DFT results

r²SCAN+rVV10 gives monoclinic CaAgBiSe₃ (space group P2₁/m, no. 11) an electron band mass of 0.31 m₀.
r2SCAN predicts that NaPtO(SO4) (space group C2/c) has an electron band mass of 0.36 m₀.
r2SCAN predicts that orthorhombic ZnAlON (space group Pmc2₁, no. 26) has an electron band mass of 0.28 m₀.
r²SCAN+U predicts that trigonal KTlUCl₆ (space group P-31c, no. 163) has an electron band mass of 36.00 m₀.
r²SCAN+rVV10 gives trigonal TlPmGeCl₆ (space group P-31c, no. 163) an electron band mass of 2.30 m₀.
r²SCAN+rVV10 predicts that triclinic C₁₀H₈ClN₃O₂ (space group P-1, no. 2) has an electron band mass of 17.00 m₀.
r²SCAN+rVV10 predicts that triclinic C₁₀H₉N₃O₂ (space group P-1, no. 2) has an electron band mass of 5.00 m₀.
r2SCAN gives triclinic CaRuO₄ (space group P-1, no. 2) an electron band mass of 18.00 m₀.